DFT results

## GdPtGe [P-6m2]
the free ion's multiplets results
effective magnetic moment of the free f ion at 300 K: 7.9 μ_B

## hexagonal GdCuZn2P3 [P63/mmc]
r²SCAN results
ΔEf: -0.60 eV per atom